MACE-MPA-0 (machine-learned potential) predicts that Ca2NbO6Sc [No. 123] (remark: without LO-TO splitting) has a highest-frequency Γ mode without LO–TO splitting of 800 cm⁻¹. MACE-MPA-0 (machine-learned potential) predicts that Na2NbO6Ta [No. 38] (remark: without LO-TO splitting) has a highest-frequency Γ mode without LO–TO splitting of 883 cm⁻¹.